Calculations on Pd5B2 on SiGe(110) with r²SCAN yield an areal energy density of the interface of -0.34 J/m².

With r²SCAN, we obtain for the VSi2/Si(110) metal-semiconductor junction, with segregated Sb an areal energy density of the interface of 1.66 J/m².